First-principles data

methylated amorphous SiO2 (a model of SiOCH), with 2.8 Si-CH3 and 1.4 OH per nm², reaction O-H* + Ru(cymene)(chd) → O-Ru(cymene)(chd·H)* (Ru(cymene)(chd) = (1,3-cyclohexadiene)(p-cymene)ruthenium) at a full inhibitor layer of bis(dimethylamino)dimethylsilane (bound by SiMe2(NMe2)2 + H* → SiC4H12N* + C2H7N; 0.7 per nm²), 1.45 nm² cell by optB88-vdW//r²SCAN+rVV10 (remark: not checked against measurements; from a constrained structure, not a true saddle; one patch of a glass that a learned potential made; the slab may have a lower form) → transition-state energy (relative to the separated reactants) 0.65 eV, activation barrier (from the adsorbed state) 1.78 eV, shift of the transition-state energy by the inhibitor (inhibited less uninhibited surface, each at its best site) 0.93 eV
amorphous HfO₂ film surface with an areal OH density of 6.7/nm², reaction [C4H9O3P]H* + HfCp(NMe2)3 → [C4H9O3P]Hf(C5H5)(NMe2)2* + HNMe2 (HfCp(NMe2)3 = (cyclopentadienyl)tris(dimethylamido)hafnium) at a full inhibitor layer of butylphosphonic acid (bound by BuPO3H2 + OH* → PC4H10O3* + H2O; 3.3 per nm²), less one molecule per cell,, surface cell area 1.19 nm² by ωB97M-V//r²SCAN+rVV10 (remark: not checked against measurements; from a constrained structure, not a true saddle; one patch of a glass that a learned potential made) → transition-state energy (relative to the separated reactants) -0.89 eV, activation barrier (from the adsorbed state) 0.44 eV
Ru(0001) (clean surface), reaction [C2H5O]* + HfI4 → I* + [C2H5O]HfI3 at a full inhibitor layer of ethanol (bound by EtOH → C2H5O* + ½ H2; 5.7 per nm²), less one molecule per cell,, surface cell area 1.57 nm² by optB88-vdW//r²SCAN+rVV10 (remark: not checked against measurements; a lower path may exist; from a constrained structure, not a true saddle; the top may be a constrained point on the way into the layer) → transition-state energy (relative to the separated reactants) -0.26 eV
amorphous Al₂O₃ film surface with an areal OH density of 7.2/nm², reaction [C2H5O]* + MoCl5 → Cl* + [C2H5O]MoCl4 at a full inhibitor layer of ethanol (bound by EtOH + OH* → C2H5O* + H2O; 5.4 per nm²), surface cell area 1.11 nm² by rev-vdW-DF2//r²SCAN+rVV10 (remark: not checked against measurements; from a constrained structure, not a true saddle; one patch of a glass that a learned potential made; the slab has a lower form) → transition-state energy (relative to the separated reactants) -0.34 eV, activation barrier (from the adsorbed state) 0.47 eV